- YCa<sub>4</sub>Se<sub>5</sub> (I4/m), (110) slab, 13.0 Å thick layer: TASK density of states within about 0.2 eV of the Fermi energy 0.249 states/eV per atom
- B<sub>5</sub>P<sub>2</sub>AsSb<sub>2</sub> (Imm2): PBEsol theoretical E<sub>g</sub> 0.4 eV
- HgCu<sub>2</sub>GeSSe<sub>3</sub> (Cm), (010) slab, 8.0 Å thick layer: LDA ionization potential (IP) 5.6 eV
- Pb3Zn2S5 (Cm), neutral S vacancy (site 1 of 5), 30-atom cell, from the pure elements: HSE06 (remark: doubtful: it includes the strain energy of another functional's geometry) energy of formation 3.6 eV
- WCo8 (I4/mmm): r2SCAN-L density of states within about 0.4 eV of the Fermi energy 1.191 states/eV per atom, spin polarization near E<sub>F</sub> -59.76 %, largest local magnetic moment (spin contribution) 1.441 μB
- La<sub>2</sub>Sr (P-3m1), (10-10) slab, 13.1 Å thick layer: r2SCAN workfunction 2.8 eV
- Al<sub>6</sub>NiIrRu<sub>4</sub> (P4mm), neutral Ru vacancy defect (site 4 of 4), 48-atom cell, μ<sub>i</sub> = μ<sub>i</sub>(pure element): PBEsol energy of formation 1.4 eV
- Mo<sub>3</sub>TiS<sub>7</sub>Se (Pm), neutral S vacancy defect (site 7 of 7), 24-site supercell: r2SCAN+D3(BJ) average outward breathing displacement of the defect's nearest neighbours -0.014 Å, largest host-atom relaxation distance 0.048 Å